| Crystal | Symmetry | Functional | ΔE_f [eV atom⁻¹] |
|---|---|---|---|
| Gd₃CuO₆ | #2 | HSE06 hybrid DFT | -2.8 |
| Cd₄GeSe₆ | #9 | r2SCAN+rVV10 | -0.6 |
| Mn₂Al₅ | #194 | r2SCAN meta-GGA | -0.2 |
| La2PtCu3 | Fmmm | r2SCAN meta-GGA | -0.5 |